Computed values

According to rev-vdW-DF2, decomposition of adsorbed CNH₂ to adsorbed NH₂ and adsorbed atomic carbon on Al/Ru-terminated RuAl(110) has a transition-state C–N bond length for the bond being broken of 2.07 angstrom, a ν_imag of the transition state (magnitude, slab frozen) of 347 cm^-1, a q_Bader(ads) at the TS of -1.10 e and a ZPVE correction to the forward barrier height of -0.07 eV. According to HSE06 on r2SCAN geometries, an O atom (bonded to 2 Ga and 2 Zn; to 2 Ga and 1 Zn without the defect; 3.68 Å from the defect) at interstitial H (charge -1; as a hydroxyl; nearest metals Zn at 2.3 Å, Zn at 2.4 Å, Ga at 2.6 Å, Zn at 2.9 Å and Ga at 2.9 Å) in amorphous Ga-Zn oxide (Ga:Zn = 1:1) (remark: such values missed their lab check; a learned potential made the glass; metals trap two of the electrons; includes a lasting rearrangement of the glass; the sign means little, as η is near 1) has a ¹⁷O C_Q of 3.78 MHz. According to HSE06 ΔSCF on r2SCAN+rVV10 geometries, an Al atom (bonded to 3 C, and to O of the surface) of intact adsorbed AlEt3 on monoclinic ZrO₂(1̄11) hydroxylated to 4.5 bridged OH groups/nm² (surface coverage 0.75 nm⁻²) (remark: not checked against measurements; a bond of the surface opens) has an Al 2p3/2 BE shift vs. Al bonded to 3 C in AlEt3(g) of -2.29 eV. At the ωB97X-D3(BJ) level, the gas-phase ligand exchange NbH3Cp2 + AlCl3 → NbH2Cp2Cl + AlHCl2 shows a newly formed Nb–Cl bond distance in product 1 of 2.50 angstrom, a MBO of the newly formed Nb–Cl bond in product 1 of 0.84, a Hirshfeld charge q(Nb) in the first product of 0.50 e, an Al-H distance (new bond, second product) of 1.56 angstrom, a Mayer bond order of the new Al-H bond in the second product of 0.96 and a Hirshfeld partial charge q(Al) in the second product of 0.54 e. According to HSE06, an O vacancy near the interface of amorphous La2O3 on amorphous HfO2 (0.4 Å into the amorphous HfO2 from interface 2, at a site bonded to 3 Hf + 1 La) (remark: one site in one model; the glass itself may hold the carrier; not converged with the cell's size; this method missed its lab check; includes rebonding) has a vertical charge transition level above the VBM of amorphous La₂O₃ (charge -1 → -2) of 4.96 eV, an ionic relaxation energy in charge state -2 after a vertical transition from charge state -1 of 0.68 eV, a vertical charge transition level above the VBM of amorphous La₂O₃ (charge -2 → -1) of 2.99 eV, an ionic relaxation energy in charge state -1 after a vertical transition from charge state -2 of 1.28 eV and a mass-weighted atomic displacement on charge capture or emission, ΔQ (-1/-2) of 12.1 amu^½ Å. At the PBEsol level, polar orthorhombic Hf₀.₅Zr₀.₅O₂ (space group 29) with cation-site Ba at 3.12% and compensating O vacancies on 1.56% of the O sublattice (film orientation (111), -2% biaxial strain, single quasi-random Zr₁₆Hf₁₅BaO₆₃ supercell, lowest unconstrained path located for switching 32 formula units) (remark: not checked against measurements) shows a polarization switching barrier of 26.9 meV per formula unit. At the harmonic transition-state theory on rev-vdW-DF2 level, the reaction (Cp)* → CHCHCHCHCH* on Co/Si-terminated CoSi2(110) (remark: this method missed its lab check on barriers) shows a log10(kf/s⁻¹) at 200 °C of 5.4, a log10(kf/s⁻¹) at 300 °C of 6.9, a log10(kf/s⁻¹) at 400 °C of 7.9 and a 300 °C reverse rate constant, log10(k/s⁻¹) of 5.8. According to optB88-vdW//rev-vdW-DF2, HF adsorbed on the F-precovered (14.5 nm⁻²), Si-terminated (112) surface of tetragonal WSi₂ (cell cross-section 1.24 nm^2) (remark: the same calculation in rev-vdW-DF2 missed its lab check on clean surfaces; the surface itself rearranges; the layer rearranges into a lower form than its reference; the layer has a lower arrangement that the search missed; may include a further rebuilding of the surface) has an Ead (negative = bound) of -0.37 eV and an adsorption energy difference from the bare surface (positive if weaker) of -0.09 eV. According to ωB97M-V//ωB97X-D3(BJ), the gas-phase dissociation Sn(allyl)Cl3⁺ → SnCl3⁺ + allyl (remark: not checked against measurements) has a dissociation energy at 0 K of 1.87 eV. According to r2SCAN+rVV10, a heterobilayer of ZrSSe over PtSe₂, stacked AbC AcB, with atomic planes Se, Zr, S from the bottom up in the upper layer (sites labeled bottom to top, uppercase for anions and lowercase for cations, strained to the same lattice parameter) (remark: not checked against measurements) has a VB maximum position w.r.t. the vacuum above the slab (at 0.24 of the Γ→K segment) of -5.773 eV, a fraction of the VBM state localized on layer 1 from the bottom of 83 %, a fraction of the VBM state localized on layer 2 from the bottom of 17 %, a conduction band minimum at M relative to the top vacuum level of -5.180 eV, a wavefunction weight on layer 1 from the bottom at the conduction band edge Ec of 1 % and a wavefunction weight on layer 2 from the bottom at the conduction band edge Ec of 99 %. At the r²SCAN level, a complex of an In-on-Sc substitution and a Sc vacancy in cubic scandium sesquioxide in Ia3̄ (in the most stable geometry along its diffusion pathway) (remark: a rival form or path lies close; not checked against measurements) shows a lowest eigenvalue of the elastic dipole tensor in charge state -3, with the Fermi level at the VBM (positive for lattice expansion) of 11.1 eV, an intermediate principal value of the force dipole tensor (elastic dipole, positive for dilation of the crystal) in the -3 charge state, EF at the valence band top of 13.1 eV and a largest principal value of the elastic dipole tensor in charge state -3 with the Fermi level at the VBM (positive for lattice expansion) of 20.0 eV. At the r²SCAN level, Al₂O₃/GaN(0001) interface with a nearby nitrogen vacancy (6.1 Å into the GaN from interface 2, the N face, (000-1), of GaN against Al2O3, total charge +2, reaction: H in the N vacancy → the vacancy + H on a nearby anion) (remark: one path at one site in one model; not checked against measurements) shows a forward energy barrier of 2.29 eV. According to r2SCAN+rVV10, the etch step (*Ge)2(*GeH)Ge(OH) + HF(g) + H2O(g) → (*Ge)2GeF(OH) + *GeH2 + H2O(g) (HF breaking the Ge-Ge dimer bond, with H2O as the proton's relay) on germanium (100)-(2×1) surface whose dimers each carry one OH and one H, with OH always on the same side of the row (at the Ge whose 2.51 Å bond ruptures, initially bound to O at 1.80 Å and to Ge at 2.44, 2.45 and 2.51 Å, lateral cell area 1.28 nm²) (remark: not checked against measurements) has a simultaneous adsorption energy of both reactant molecules (below zero when bound) of -1.62 eV, a reaction energy from separated reactants to separated products of -0.59 eV, an energy change on forming the adsorbed products from the separated reactants of -1.19 eV and a desorption energy of the gas-phase product of 0.60 eV. According to PBEsol, the band of the O-H stretch of weakly hydrogen-bonded OH bonded to Si (the higher in wavenumber of 2 such; one mode per cell) at the reacting site after the step O-SiMe3* + MoO2Cl2 → O-MoO2Cl* + SiMe3Cl (earlier: SiMe3(NMe2) binds at O-H and loses NMe2 as HNMe2) on α-cristobalite SiO₂(101) slab bearing 4.9 single silanols (≡Si-OH) per square nanometer of surface (supercell cross-section 1.6 nm²) (remark: such values missed their lab check in r2SCAN+rVV10; the product may have lower forms) has a wave number (harmonic) of 3594 cm^-1. At the r2SCAN+rVV10 level, the reaction WF6 → WF5* + F* (dissociative adsorption) on bare Cu2O(111) (slab area 1.24 nm² per cell) (remark: other bonds change too) shows a ΔZPE (adsorbed reactants → transition state) of -0.02 eV, a ZPE contribution to the barrier height measured from the separated reactants of -0.01 eV and a zero-point correction to the reaction energy from the separated reactants to the product of -0.03 eV. According to HSE06, Ba on Hf's site in monoclinic HfO2 in P21/c (charge -1, spin 1/2, about C1 symmetry, nucleus: Hf with 7 O at 2.04 to 2.21 Å, 2.16 Å from the atom with the most spin) (remark: this charge is never the stable one; the isotropic part lacks core polarization) has a ¹⁷⁷Hf Fermi contact hyperfine interaction of -9.51 MHz and a ¹⁷⁷Hf dipolar HFC A_dip (A∥ = A_iso + 2A_dip) of -0.51 MHz. At the PBEsol ΔSCF on r2SCAN geometries level, a complex of a B-on-C substitution and a S-on-C substitution in 4H-carborundum in P6₃mc (4H polytype, charge +1, on the C site with 4 Si at 1.89 Å and the C site with 4 Si at 1.88 to 1.90 Å, atom: Si with 2 C at 1.85 Å, 1 B at 1.87 Å and 1 S at 2.20 Å, 1.9 Å from the defect) (remark: such values missed their lab check; the frozen core may make Si's shifts 10 to 20% too large) shows a Si 2p core-level shift relative to the same site in the perfect crystal of 0.17 eV and a ΔEB(Si 2p) relative to the perfect-crystal Si site average of 0.15 eV. According to PBE0-D3(BJ)/SMD//B3LYP-D4, Si-Cl bond scission by HF in the halogen-etched Si model cluster Si(SiH₃)₃-Cl in water (4 added explicit waters, c(etchant) = 1 mol/L, along the associative path) (remark: this method missed its lab check) has a Gibbs free energy of association of the separated reactants into the reactant complex at 25 °C of 29.7 kJ/mol, a ΔG_TS1 referenced to the separate reactants (Si–F bond making and H transfer, T = 25 °C) of 37.4 kJ/mol, a relative Gibbs energy of the intermediate adduct (25 °C, separated reactants taken as zero) of 16.7 kJ/mol, a ΔG_TS2 relative to the free reactants (Si-Cl breaking, T = 25 °C) of 46.8 kJ/mol and a Gibbs free energy change from the separated reactants to the product complex at 25 °C of -3.4 kJ/mol. According to DD-PBE0 on HSE06 geometries, Hg on Mg's site in MgO in Fm-3m (charge +2, spin 1, about Oh symmetry, nucleus: Mg with 6 O at 2.03 to 2.13 Å, 4.29 Å from the atom with the most spin, mean of 6 alike) (remark: the isotropic part lacks core polarization) has a ²⁵Mg isotropic hyperfine coupling constant of -0.07 MHz and an anisotropic ²⁵Mg hyperfine coupling constant b (A∥ = a + 2b) of -0.28 MHz. According to rev-vdW-DF2, the elementary step SiH₃CH₃* → CH₃* + SiH₃* on Ru/Si-terminated RuSi(110) in the CsCl structure, precovered with 14.4 Si nm⁻² (cell cross-section 0.97 nm^2) (remark: this method missed its lab check on clean surfaces' barriers) has an activation barrier relative to the adsorbed reactant of 2.00 eV and a TS energy vs. gas-phase reactant of 1.69 eV. According to RPBE on r2SCAN geometries, a Nb-on-Al substitution in AlN₂Ti in I4₁/amd (ordered alloy) (remark: not checked against measurements) has a Nb impurity formation energy, referenced to bulk Nb and bulk Al of -0.31 eV. At the ωB97M-V//r2SCAN+rVV10 level, SiHCl3 adsorbed on chlorinated rutile TiO2(110), with 2.6 terminal Cl and 2.6 bridging Cl per nm² (coverage 0.87 per nm², intact) (remark: not checked against measurements; depends on the slab's thickness) shows an energy of adsorption, negative when adsorption is favorable of -0.75 eV. At the transition-state theory on RPBE//r2SCAN+rVV10 level, the reaction H2Se(g) → SeH* + H* (dissociative adsorption) at the two atoms of one dimer (bare As and bare As) on bare (001) face of GaAs with the β-type centered (4×4) reconstruction (central member of a block of dimers, supercell area 1.28 nm²) (remark: r2SCAN+rVV10 missed its lab check on barriers) shows a log₁₀ of the rate of crossing the barrier from the gas, per free site, in s⁻¹, at p = 1 Torr and T = 400 °C of -6.5, a log₁₀ of the rate of crossing the barrier from the gas, per free site, in s⁻¹, at p = 1 Torr and T = 550 °C of -4.8 and a log₁₀ of the rate of crossing the barrier from the gas, per free site, in s⁻¹, at p = 1 Torr and T = 700 °C of -3.6. At the r²SCAN level, a complex of an Al-on-La substitution and a Ge-on-La substitution in A-type lanthanum sesquioxide (charge -1, C1 but nearly Cs symmetry, local vibrational mode: the 4th highest of 4) shows a fraction of the mode's kinetic energy localized on the defect's Al atom of 0.25, a fraction of the mode's kinetic energy on one O atom 1.83 Å from the defect Al atom of 0.22, a fraction of the mode's kinetic energy on one O atom 1.81 Å from the defect Al atom of 0.20, a fraction of the mode's kinetic energy on one O atom 1.79 Å from the defect Al atom of 0.09, a fraction of the mode's kinetic energy on one O atom 1.77 Å from the defect Al atom of 0.03 and a tilt of the defect Al atom's oscillation direction away from the c-axis of 36 degrees. At the G0W0@ωB97X-D3(BJ)//ωB97X-D3(BJ) level, gaseous ReOF3 (name: trifluorooxorhenium) (remark: not checked against measurements) shows an EB of occupied level 13 (numbered from the HOMO, degenerate levels grouped) of 18.0 eV, an EB of occupied level 14 (numbered from the HOMO, degenerate levels grouped) of 30.6 eV, an EB of occupied level 15 (numbered from the HOMO, degenerate levels grouped) of 36.7 eV and an EB of occupied level 16 (numbered from the HOMO, degenerate levels grouped) of 37.3 eV. At the DLPNO-CCSD(T)/CBS//B3LYP-D4 plus ωB97M-V/SMD solvation level, the aqueous cleavage of the B-O bond of [B(OH)F2-OSiH3]⁻ (a cluster model of borosilicate glass) by HF with H3O⁺ (cluster + 3 explicit waters, 1 mol dm⁻³ etchant as a preassociated complex, dissociative) (remark: this method missed its lab check) shows a Gibbs free energy of association of the separated reactants into the reactant complex at 25 °C of -16.8 kJ/mol and a Gibbs free energy change from the separated reactants to the product complex at 25 °C of -33.6 kJ/mol. According to PBE0-D3(BJ)/SMD//B3LYP-D4, the Si-N cleavage reaction in the SiN_x wet etch by aqueous H₃PO₄ (model cluster Si(NH₂)₂(OH)-NHSiH₃) (6 added explicit waters, c(etchant) = 1 mol/L, along the associative path) (remark: this method missed its lab check) has a Gibbs free energy of association of the separated reactants into the reactant complex at 25 °C of -21.5 kJ/mol, a Gibbs free energy of the first transition state (Si-O bond formation) relative to the separated reactants at 25 °C of 12.7 kJ/mol, a Gibbs energy change from the separated reactants to the first intermediate (adduct) at 25 °C of -30.5 kJ/mol, a Gibbs free energy of TS2 (2 H transfers) relative to the separated reactants at 25 °C of -15.7 kJ/mol, a free energy of intermediate 2 (an adduct) with respect to the isolated reactants at 25 °C of -59.2 kJ/mol and a TS3 free energy referenced to the free reactants (Si-O bond making, 25 °C) of -11.0 kJ/mol. According to G0W0@ωB97X-D3(BJ)//ωB97X-D3(BJ), gaseous Mo(NtBu)F2 (name: (tert-butylimido)difluoromolybdenum) (remark: not checked against measurements) has an EB of occupied level 25 (numbered from the HOMO, degenerate levels grouped) of 34.9 eV. At the HSE06-D3(BJ)//r2SCAN+rVV10 level, the etch step (*O)Si(OH)3 + H2O(g) + H2O(g) → *OH + H2O(g) + Si(OH)4(g) (H2O breaking the last Si-O back bond, with a second H2O as the proton's relay; once the site has reacted with 2 H2O) on Si₂N₂O (amorphous, surface groups per nm²: 1.7 NH₂, 3.4 OH, 3.4 NH) (at the Si atom initially coordinated to four O atoms at 1.62, 1.63, 1.63 and 1.68 Å, breaking the 1.68 Å bond, 1.18 nm² supercell) (remark: one patch of a glass that a learned potential made; one site of one small amorphous model; the surface is metastable, as it has a lower form) shows a calculated initial thin-slab band gap including surface states of 5.09 eV, an E_HOMO − E_vac of the slab before reaction of -6.14 eV and a pre-reaction lowest unoccupied energy level of the slab with respect to vacuum of -1.05 eV. According to r2SCAN+rVV10 on rev-vdW-DF2 geometries, an ordered monolayer of the phosphonic acid C11H26NO3P (R-PO(OH)2 → RPO3H* + ½ H2, R = 11-aminoundecyl) on bare Al(111) surface (packing density 4.84 molecules/nm², 1 per supercell) (remark: this kind of calculation missed its lab check; such changes were mostly too negative; a thicker slab binds a little more weakly) has a work function difference (coated minus uncoated) of -2.34 eV. At the r2SCAN-D4//ωB97X-D3(BJ) level, the gas-phase addition W((CH₃)₃CN)2(N(CH₃)₂)2 + H₂O -> W((CH₃)₃CNH)((CH₃)₃CN)(N(CH₃)₂)2(OH) (remark: not checked against measurements) shows a ΔrH(298 K) of -53.4 kJ/mol. According to rev-vdW-DF2, Ru(CO)₅ adsorbed on the Ru(0001) surface (remark: a ligand is bound by another atom than usual; some starts fell apart, so it may be short-lived) has a shortest bond from adsorbate Ru to surface Ru of 2.70 angstrom, a shortest adsorbate-to-substrate C–Ru bond distance of 1.86 angstrom, a shortest adsorbate-to-substrate O–Ru bond distance of 2.21 angstrom, an intra-adsorbate Ru–O bond length of 2.35 angstrom, a longest C–O bond in the adsorbed species of 1.24 angstrom and a longest Ru–C bond in the adsorbed species of 2.01 angstrom.